Task: estimate the DFT-r2SCAN result for Si replacing Al at the coincidence heterointerface of RuAl(110) and the Ta-terminated (0001) face of WC-prototype TaN (most stable site, solute coverage 1 atom per 1.51 nm², 6:10 coincidence cell, 24.7° rotation, TaN strained 1.6% and -0.5%) (remark: an idealized interface, with no sites tried inside the TaN).
Answer: nearest Ru neighbour distance from the Si solute 2.32 Å, nearest Ta neighbour distance from the Si solute 2.59 Å, nearest Al neighbour distance from the Si solute 2.81 Å, Bader charge on the Si solute atom 0.42 e and Voronoi cell volume of the Si solute 13.0 Å^3